Simulation summary

HSE predicts that BaSrPdAg (Amm2) has a computed energy band gap of 0.0 eV.
DFT-LDA predicts that ScAgTe2 (R3m) (remark: doubtful: it includes the strain energy of another functional's geometry) has an E_form of -0.7 eV per atom.
HSE gives CsK2Bi (Fm-3m) a computed energy band gap of 0.9 eV.
MACE-MPA-0 (machine-learned potential) gives Zr6PtAg (Pm-3) a min. optical phonon freq. at Γ (imag. as negative) of 61.39 cm-1.
RPA@r²SCAN gives TaMoCN (Pmm2) an E_form of -0.7 eV per atom.
r²SCAN gives BaInGaTe4 (P-42m) a volume of 37 Å^3/atom.
PET-OMat-S (machine-learned potential) gives In2NAs (P3m1) a volume of 22 Å^3/atom.
DFT-LDA predicts that RbPbIrH6 (P3m1) (remark: doubtful: it includes the strain energy of another functional's geometry) has an E_form of -0.3 eV per atom.
GGA-PBEsol predicts that Sr2Cu2PAs (P-6m2) has a min. optical phonon freq. at Γ (imag. as negative) of 87.32 cm-1.
GGA-PBEsol gives Cs2CdZrO4 (I-4) (remark: without LO-TO splitting) an ω_max(Γ) of 732 cm-1.
DFT-LDA gives Ga3AlB3N7 (R3m) (at 12 GPa) a computed smallest direct gap of 3.593 eV.
PET-MAD-S 1.6+D3(BJ) (machine-learned potential) gives Rb2TaSCl5 (I4mm) (remark: without LO-TO splitting) an ω_max(Γ) of 479 cm-1.
PBEsol+DMFT gives PdAgC2 (R-3m) a largest lasting magnetic moment of any d shell in the paramagnetic regime of 0.043 Bohr magnetons, a maximum short-time (τ = 0) d-shell moment of 0.967 Bohr magnetons and a quasiparticle mass enhancement of 1.006.
r²SCAN predicts that Mg2CdZnTe4 (Pmm2) ([010], [100] shear strain component = +3.38%) has a min. optical phonon freq. at Γ (imag. as negative) of 36.74 cm-1, a one-third of the trace of the high-frequency dielectric tensor of 6.180 and a static refractive index n(0) averaged over directions of 2.486.
rev-vdW-DF2 predicts that ScZr4 (I4/m) (remark: doubtful: it includes the strain energy of another functional's geometry) has an E_form of 0.0 eV per atom.
PET-OMAD-S (machine-learned potential) gives K3AlP2 (Ibam) (remark: without LO-TO splitting) an ω_max(Γ) of 367 cm-1.
vdW-DF3-opt2 gives Y2TiNiCu2Al3 (Amm2) a computed energy band gap of 0.0 eV.
DFT-LDA gives TaV3Mo4 (Pmmm) an E_form of -0.1 eV per atom.
GGA-PBEsol gives BaNi3Ag2 (P6/mmm) (lattice fixed to that of BaPt3Ag2) an electronic density of states near the Fermi level (within about 0.2 eV) of 1.147 states/eV per atom and a largest atomic spin magnetic moment of 0.000 Bohr magnetons.
GGA-PBEsol gives AuSn2In (I4/mmm) (lattice fixed to that of AuAg2In) an electronic density of states near the Fermi level (within about 0.2 eV) of 0.367 states/eV per atom, an isotropically averaged Drude plasma energy of 10.61 eV, a basal-plane Drude plasma energy ħω_p of 10.41 eV, a c-axis Drude plasma frequency of 10.99 eV, a mean ρ0 × λ over crystal directions of 6.520 10⁻¹⁶ Ω m² and an ab-plane ρ × λ of 6.867 10⁻¹⁶ Ω m².
GGA-PBEsol predicts that In2Au4AsBi (Fmmm) (on the lattice of In2Au4SbBi) has a min. optical phonon freq. at Γ (imag. as negative) of 14.83 cm-1.
GGA-PBEsol predicts that SrCrF6 (R-3) (remark: doubtful: it relaxed to a cell whose proportions differ from the given one's by over 8%) has a net spin moment of 0.2 μB per atom.
r²SCAN+SOC predicts that Al7P4As3 (R3) has a harmonic mean of the directional hole effective masses of 0.336 m_0.
rVV10 gives N2SeS2O2 (C2/c) (at 1 GPa) a min. optical phonon freq. at Γ (imag. as negative) of 45.30 cm-1.